Calculated properties

1. Sc$_6$As$_3$TeS$_2$ [C2/m]: r2SCAN volume-normalized absorption cross section of a small nanosphere in water (400–700 nm) 13 μm²/μm³, volume-normalized absorption cross section of a small nanosphere in water (700–1350 nm) 16 μm²/μm³